First-principles data

Within r²SCAN, Y2ScRh3Ni6 (No. 12) is found to have a formation enthalpy of -0.36 eV atom⁻¹.
ScGa2AlN4 (P3m1) was studied in PET-OMat-S (machine-learned potential), where its formation enthalpy equals -1.00 eV atom⁻¹.
Cs2SrZnBr6 (No. 225) was studied in HSE06, where its formation enthalpy equals -1.81 eV atom⁻¹.
Within r²SCAN+D3(BJ), Ba2MgCaSe4 (No. 10) is found to have a formation enthalpy of -2.07 eV atom⁻¹.
AlSiTe3 (C2/m) was studied in r²SCAN+rVV10, where its formation enthalpy equals -0.33 eV atom⁻¹.
MoRu2Co (No. 123) was studied in PET-OMat-S (machine-learned potential), where its formation enthalpy equals 0.01 eV atom⁻¹.
Within r²SCAN, NaAgCdSiTe4 (No. 82) is found to have a formation enthalpy of -0.43 eV atom⁻¹.
Within BEEF-vdW, NaTlSe2 (No. 166) is found to have a formation enthalpy of -0.51 eV atom⁻¹.
Within r²SCAN, Sr4BiTe2Br (I4/mmm) is found to have a formation enthalpy of -1.86 eV atom⁻¹.
Within SevenNet-l3i5 (machine-learned potential), TaW3 (No. 71) is found to have a formation enthalpy of -0.12 eV atom⁻¹.
PbZn4Se3Te2 (No. 160) was studied in LDA (remark: doubtful: it includes the strain energy of another functional's geometry), where its formation enthalpy equals -0.42 eV atom⁻¹.
HfZrGe2As2 (P4mm) was studied in r²SCAN, where its formation enthalpy equals -0.77 eV atom⁻¹.
Zn2GaAl2 (P-3m1) was studied in LDA, where its formation enthalpy equals 0.13 eV atom⁻¹.
Within rVV10, TiPtS3Se (P3m1) is found to have a formation enthalpy of -0.60 eV atom⁻¹.
Within optB88-vdW, SrCa2PbTeSe3 (No. 6) is found to have a formation enthalpy of -1.70 eV atom⁻¹.
Within HSE06, Ca2CdSnN (No. 123) (remark: doubtful: it includes the strain energy of another functional's geometry) is found to have a formation enthalpy of -0.45 eV atom⁻¹.
Within PBEsol, ScIn2AlN4 (No. 25) is found to have a formation enthalpy of -0.65 eV atom⁻¹.
Within r²SCAN, Mg5ZnSe2Te4 (No. 156) is found to have a formation enthalpy of -1.09 eV atom⁻¹.
Ta2Zr3VN6 (No. 187) was studied in optPBE-vdW, where its formation enthalpy equals -1.43 eV atom⁻¹.
CaAl2Se4 (No. 121) was studied in r²SCAN, where its formation enthalpy equals -1.29 eV atom⁻¹.
Within PBEsol, TaV2Mo5 (No. 139) is found to have a formation enthalpy of -0.11 eV atom⁻¹.
ScPdCuGe2 (No. 119) was studied in PBEsol, where its formation enthalpy equals -0.57 eV atom⁻¹.
Within PBEsol+D3(BJ), Zn3SSe2 (No. 71) (remark: doubtful: it includes the strain energy of another functional's geometry) is found to have a formation enthalpy of -0.47 eV atom⁻¹.
Within PBEsol, YAgOSe (No. 129) is found to have a formation enthalpy of -2.01 eV atom⁻¹.
NaHgI3 (No. 12) was studied in r²SCAN+SOC, where its formation enthalpy equals -0.93 eV atom⁻¹.
Within HSE06, Y4NiCu3 (No. 123) is found to have a formation enthalpy of -0.27 eV atom⁻¹.
PdZnF4 (I-4) was studied in PBEsol, where its formation enthalpy equals -1.61 eV atom⁻¹.
Within N12, Rh2PtGa (P4/mmm) is found to have a formation enthalpy of -0.41 eV atom⁻¹.
CdPtNiZn (No. 119) was studied in rSCAN (remark: doubtful: it includes the strain energy of another functional's geometry), where its formation enthalpy equals -0.25 eV atom⁻¹.
Zr5TiSn2 (No. 139) was studied in OFR2, where its formation enthalpy equals -0.36 eV atom⁻¹.
LiGaSSe (No. 160) was studied in optB88-vdW (remark: doubtful: it includes the strain energy of another functional's geometry), where its formation enthalpy equals -0.68 eV atom⁻¹.
Within PBEsol, Ga2GeTe (No. 122) is found to have a formation enthalpy of -0.16 eV atom⁻¹.